formula & case & theory & remark & switching barrier Eb [meV per formula unit] \\
\hline
vacancy-compensated Sr-doped Pca2₁ Hf0.75Zr0.25O2, Sr on 6.25% of cation sites and vacancies on 3.12% of O sites & zero stress, one Hf23Zr7Sr2O62 SQS supercell, best unconstrained minimum-energy path found for switching 32 f.u. & LDA & not checked against measurements & 22.4 \\
polar orthorhombic (Pca21) HfO2 with Ca on 6.25% of the cation sites and W on 6.25% of the cation sites & stress-free, one quasi-random Hf28Ca2W2O64 cell, uniform polarization reversal with the polar and spacer layers swapping roles & GGA-PBEsol & not checked against measurements; another path to the same state is lower & 62.6 \\